Calculated properties

Formula & Symmetry & Case & Theory & Remark & Result \\
\hline
KSc₂F₇ & Cmmm & - & r2SCAN & - & bulk modulus B 82 GPa \\
Sc₅Bi₄Se & I4/mmm & - & Allen and Dynes's formula (on r2SCAN's linear response, with PBEsol's spin-orbit correction) & - & isotropic Migdal–Eliashberg critical temperature 0.3 K; clean-limit coherence length (r2SCAN, with any SOC correction) 1300 nm \\
PoO₂ & Fm3̄m & - & HSE06 & - & calculated Eg^dir 4.25 eV; calculated energy gap including spin-orbit interaction 1.88 eV \\
CdIn₂Se₄ & I4̄2m & - & r2SCAN+rVV10 & - & lattice thermal conductivity along the most conductive direction at 300 K (BTE, r2SCAN) 4.83 W m-1 K-1 \\
Cu₂GeTeSe₂ & Imm2 & - & r2SCAN, with independent particles & - & film extinction coefficient at 365 nm 1.45; film refractive index at 365 nm 2.90 \\
SrAu₃Ga₄ & P4/mmm & (112) slab & r2SCAN & - & E_surf 0.8 J/m^2 \\
Rh₄GaGe₃ & R3 & - & G0W0@r2SCAN & - & G0W0 electron lifetime at 2 eV 7.6 fs; inelastic mean free path of electrons at 2 eV from one-shot GW 2.5 nm; inelastic mean free path of electrons at 5 eV from one-shot GW 1.5 nm; G0W0 hole lifetime at 2 eV 4.1 fs; inelastic mean free path (IMFP) of 2 eV holes from G₀W₀ 0.7 nm \\
CuHg₂AlSe₄ & I4̄ & - & Boltzmann equation in the hybrid HSE06 & - & proportion of lattice thermal conductivity due to interband phonon tunnelling at 300 K (Boltzmann transport, HSE06) 8.38 %; ratio of maximum to minimum directional lattice thermal conductivity at 300 K from the Boltzmann transport equation with HSE06 1.04; lowest principal lattice thermal conductivity (LTC) at 300 K from an HSE06 phonon BTE calculation 1.05 W m-1 K-1; mean relative phonon linewidth at 300 K (HSE06) 4.8 %; mean phonon thermal conductivity at 300 K from Boltzmann transport with the HSE06 hybrid functional 1.06 W m-1 K-1 \\
olivine MgFeSiO₄ & - & - & harmonic phonons in HSE06 (with PBEsol+U's Born charges) & - & rms vibrational amplitude of magnesium along a single axis at 298 K with the HSE06 hybrid functional 0.077 Å; average vibrational frequency of Mg (HSE06) 323 cm⁻¹ \\
Fe₃Co₄Al & Im3̄m & (211) slab & r2SCAN & - & E_surf 2.9 J/m^2 \\
OsGe & P2₁3 & - & r2SCAN & - & calculated density 14.79 g/cc; energy relative to the most stable decomposition products 172 meV atom⁻¹; cohesive energy of the solid 5.83 eV atom⁻¹ \\
Bi₃ScS₆ & R3̄ & - & HSE06 & with a gap too narrow to bar tunnelling & NMOS DIBL 205 mV/V; sub-threshold swing S of the n-type device 91 mV per decade \\
Ta3Mn2 & I4/mmm & j: 1.5, double counting: fixed, bands: r2scan, kelvin: 600 & r2SCAN+DMFT at 600 K with J = 1.5 eV and a fixed double counting, paramagnetic, with an assumed rate for phonons & with mostly assumed scattering & electrical resistivity ρ of the paramagnetic phase at 600 K from DMFT 42.5 uOhm cm; S(600 K) from paramagnetic DMFT 23 μV/K \\
CoSb(PO₄)₂ & P1̄ & - & r2SCAN+U+rVV10 & - & bulk modulus B 63 GPa \\
Ba₂Si₃O₈ & P2₁/c & - & HSE06 & - & calculated VBM–CBM gap 6.3 eV \\
NaAgGa2O4 & P-3m1 & (01-12) surface & r2SCAN & - & E_surf 0.8 J/m^2 \\